| Formula | Space group | System | Theory | Computed band gap [eV] |
|---|---|---|---|---|
| monoclinic LaCN₂F | P2₁/m | - | GGA-PBEsol | 2.91 |
| tetragonal LuPb₂ | I4/mmm | (101) surface plane, d_slab = 10.9 Å | GGA-PBEsol | 0.00 |
| TaPtAl | F-43m | - | DD-r²SCANH | 1.06 |
| tetragonal PtAg₅ | P4/mmm | (110) surface plane, d_slab = 6.0 Å | GGA-PBEsol | 0.00 |